{"formula": "L12 YbIn3(111) surface", "case": "thickness t = 5.3 Å", "xc": "DFT-HSE06", "remark": "doubtful", "density of states within about 0.2 eV of the Fermi level [states/eV per atom]": 0.288}
{"formula": "MgSc3Au2(110) surface", "sg": "P4/mmm", "case": "thickness t = 9.7 Å", "xc": "MS-B86bl", "remark": "doubtful: it includes the strain energy of another functional's geometry", "surface energy [J/m²]": 1.14}
{"formula": "Ti4AuInC2", "sg": "P-6m2", "xc": "r²SCAN+SOC", "density of states within about 0.2 eV of the Fermi level [states/eV per atom]": 0.652}
{"formula": "SrMoF6", "sg": "R-3", "case": "Bi substituting for Mo, 1 in 4", "xc": "DFT-PBEsol", "density of states within about 0.4 eV of the Fermi level [states/eV per atom]": 0.385, "spin polarisation near the Fermi level [%]": 99.44, "net spin moment of the cell [μB]": 5, "largest spin moment on one atom [μB]": 1.005}
{"formula": "YNi4In", "sg": "F-43m", "case": "neutral N interstitial, 24-atom cell", "xc": "DFT-HSE06", "density of states within about 0.4 eV of the Fermi level [states/eV per atom]": 0.461}
{"formula": "Mo3Si4", "sg": "I4/mmm", "case": "neutral Mo-on-Si antisite defect (Mo_Si) (10-fold site), 35-atom simulation cell", "xc": "DFT-PBEsol", "density of states within about 0.4 eV of the Fermi level [states/eV per atom]": 0.334}
{"formula": "Ta3Nb3Mo2", "sg": "R-3m", "xc": "DFT-PBEsol", "density of states within about 0.4 eV of the Fermi level [states/eV per atom]": 1.094, "highest zone-centre vibration of the computed cell [cm⁻¹]": 227.7, "energy of mixing from Ta3Mo5 and Ta3Nb5 in the Im-3m structure [meV/atom]": 14.81}
{"formula": "MgV2HfO6", "sg": "R3", "case": "neutral V vacancy (site 1 of 2), 40-atom cell", "xc": "DFT-PBEsol", "net spin moment of the cell [μB]": 11, "largest spin moment on one atom [μB]": 1.464}
{"formula": "Ti3Pt2NiGe3(100) surface", "sg": "Imm2", "case": "thickness t = 8.2 Å", "xc": "DFT-PBEsol", "work function [eV]": 4.23}
{"formula": "NbMo5Pt2", "sg": "P-4m2", "case": "Zn on the Pt site (Zn_Pt), substituted fraction x = 1/8", "xc": "DFT-HSE06", "substitution energy [eV]": 0.76}
{"formula": "WMoS2Te2", "sg": "P21/m", "case": "I on the S site (I_S) (next to 3 W), substituted fraction x = 1/8", "xc": "HSE06+D3(BJ)", "substitution energy [eV]": 0.80}
{"formula": "Sc2PBi(11-20) surface", "sg": "P63/mmc", "case": "thickness t = 5.7 Å", "xc": "DFT-HSE06", "remark": "doubtful: it includes the strain energy of another functional's geometry", "surface energy [J/m²]": 1.19}